compound; system; theory; remark; result
a-In–Ga–Zn–O with cation ratio In:Ga:Zn = 3:1:1; "O atom (neighbours Zn at 2.06 Å (which has 4 O), In at 2.14 Å (6 O), In at 2.20 Å (5 O), In at 2.22 Å (5 O); 2.68 Å from the defect) at an O vacancy (charge +2; the missing O was bonded to 2 In and 2 Zn; nearest metals Zn at 2.2 Å, In at 2.5 Å, Zn at 2.6 Å, In at 2.7 Å and Zn at 3.6 Å), 1 eV broadening, energy scale calibrated to ZnO's measured peak"; r²SCAN with half a core hole; "such values missed their lab check; a learned potential made the glass"; "O K-edge absorption onset at a cross section of 0.25 Mb 531.39 eV; O K-edge absorption centroid position in the 528–548 eV window 538.08 eV; O K-edge XANES peak energy (peak 1 of 3) 534.0 eV; O K-edge absorption peak energy (2nd of 3 peaks) 537.3 eV; O K-edge absorption peak energy (3rd of 3 peaks) 539.0 eV"
α-cristobalite SiO₂(101) surface with 4.9 single silanol groups/nm²; reaction O-H* + SiMe4 → O-SiMe3* + CH4 (first ligand exchange), 1.63 nm² cell; transition-state theory on HSE06-D3(BJ)//r²SCAN+rVV10; r2SCAN+rVV10 missed its lab check on barriers; "log_10 r for barrier crossing from the gas phase (r in s⁻¹ per unoccupied site, p = 1 Torr, T = 100 °C) -18.7; log_10 r for barrier crossing from the gas phase (r in s⁻¹ per unoccupied site, p = 1 Torr, T = 200 °C) -14.5; log_10 r for barrier crossing from the gas phase (r in s⁻¹ per unoccupied site, p = 1 Torr, T = 300 °C) -11.8; log_10 r for barrier crossing from the gas phase (r in s⁻¹ per unoccupied site, p = 1 Torr, T = 400 °C) -9.9; base-10 logarithm of the forward reaction rate constant (s⁻¹) from the adsorbed complex at 100 °C -14.1; base-10 logarithm of the forward reaction rate constant (s⁻¹) from the adsorbed complex at 200 °C -8.8"
gas-phase reaction WF6 + Si(NH2)(OSiH3)3 → W(NH2)F5 + SiF(OSiH3)3; "second reactant: a molecular model of an amino group on oxide; surface modeled: silicon oxynitride"; PW6B95-D3(BJ)//ωB97X-D3(BJ); not checked against measurements; molar reaction enthalpy ΔrH at T = 298 K -42.1 kJ/mol
Ge(111) with a monolayer of H (one on each outermost Ge atom); "etch step (*Ge)2Ge(OH)2 + H2O(g) + H2O(g) → (*Ge)Ge(OH)3 + *GeH + H2O(g) (H2O breaking the Ge-Ge back bond, with a second H2O as the proton's relay; once the site has reacted with 1 H2O), 1.25 nm² cell"; transition-state theory on r²SCAN+rVV10; this method missed its lab check on barriers; "log10 k (k in s⁻¹, reaction from the adsorbed state, 25 °C) -16.6; log10 k (k in s⁻¹, reaction from the adsorbed state, 250 °C) -4.4; log10 k (k in s⁻¹, reaction from the adsorbed state, 600 °C) 2.1"
gallium zinc oxide (amorphous, 1 Ga per 1 Zn); O atom (neighbours Ga at 1.85 Å (which has 5 O), Ga at 1.97 Å (5 O), Zn at 2.00 Å (5 O)), defect-free, quenched sample 5; LAK ΔSCF on r²SCAN geometries; "not checked against measurements; a learned potential made the glass"; O 1s BE shift vs. mean O BE of the defect-free film -0.75 eV
AB-type thermal ALD of Rh on Rh(100) (A = [RhCl(PF₃)₂]2, B = N₂H₄); doses: 10 Pa for 2 s then 100 Pa for 10 s, with 5 s purges; a mean-field microkinetic model on RPBE//rev-vdW-DF2 (worse than guessing on published processes); "this model missed its lab check; self-limited growth"; "net growth per cycle of rhodium at a deposition temperature of 200 °C 3.6 atoms/nm²; net growth per cycle of rhodium at a deposition temperature of 300 °C 6.4 atoms/nm²"
gallium zinc oxide (amorphous, 2 Ga per 1 Zn); "Ga atom (neighbours O at 1.85, 1.88, 1.89 and 1.89 Å; nearest metal Ga at 2.98 Å), defect-free, quenched sample 6"; HSE06 ΔSCF on r²SCAN geometries; "not checked against measurements; a learned potential made the glass"; Ga 2p BE shift vs. mean Ga BE of the defect-free film 0.15 eV
bare (0001) β-Si₃N₄; "surface Si atom (bonded to 3 N, and to F of the adsorbate; 0.3 Å below the adsorbate-free surface's top heavy atom) beside intact adsorbed CHF3, coverage 0.67 per nm²"; PBEsol ΔSCF on r²SCAN+rVV10 geometries; "its lab check passed, but had no case like this; the surface is metastable, as it has a lower form; at best metastable, as a reacted form is lower"; "BE(Si 2p3/2) relative to E_vac of the surface prior to adsorption (single-line experimental calibration) 107.41 eV; binding energy offset of the silicon 2p3/2 photoemission peak from the substrate's own peak 0.69 eV"